Si with an a-MgZnO2 overlayer by r²SCAN with hybrid band edges (remark: a learned potential made the glass; this method failed its lab check) → conduction band offset (barrier for electrons) -0.183 eV, valence band offset (barrier for holes) 3.095 eV
ThRh3 (110)/TiS3 (001) stack by r²SCAN+rVV10 with HSE06 band edges (remark: this method failed a lab check: a barrier's change between two metals on one substrate) → electron injection barrier 0.21 eV, hole injection barrier 0.87 eV
amorphous Ta0.8Nb0.2O1.52N0.65 on monolayer MoS2 by r²SCAN with hybrid band edges (remark: a learned potential made the glass; this method failed its lab check) → conduction band offset (barrier for electrons) 0.465 eV, valence band offset (barrier for holes) 1.091 eV
Sn (100) in contact with ThO2 (110) by r²SCAN+rVV10 with HSE06 band edges → electron injection barrier 2.62 eV
PtBi2/H-terminated diamond (001) stack by r²SCAN with HSE06 band edges (remark: this method failed its lab check) → electron injection barrier 4.94 eV, hole injection barrier 0.36 eV
MnBi (10-10)/ZrCoBi (110) stack by r²SCAN+rVV10 with HSE06 band edges (remark: this method failed a lab check: a barrier's change between two metals on one substrate) → electron injection barrier 0.68 eV, hole injection barrier 0.61 eV
Cu2As/ZnO (0001) stack by r²SCAN with HSE06 band edges (remark: this method failed its lab check) → electron injection barrier -0.11 eV, hole injection barrier 2.60 eV
TaS3 (10-1)/Ba2ZnSb2 (010) stack by r²SCAN+rVV10 with HSE06 band edges (remark: this method failed a lab check: a barrier's change between two metals on one substrate) → electron injection barrier 0.52 eV, hole injection barrier 0.10 eV
ScSi/Si (110) stack, with Ca segregation by r²SCAN with HSE06 band edges (remark: this method failed its lab check) → electron injection barrier 0.49 eV, hole injection barrier 0.62 eV
Y/H-terminated diamond (111) stack by r²SCAN with HSE06 band edges (remark: this method failed its lab check) → electron injection barrier 3.67 eV, hole injection barrier 1.62 eV
Cs (100)/RbNdO2 (0001) stack by r²SCAN+rVV10 with HSE06 band edges (remark: this method failed a lab check: a barrier's change between two metals on one substrate; 4f levels left out) → electron injection barrier 0.76 eV, hole injection barrier 4.03 eV
VRh3/N-terminated diamond (110) stack by r²SCAN with HSE06 band edges (remark: this method failed its lab check) → electron injection barrier 2.08 eV, hole injection barrier 3.21 eV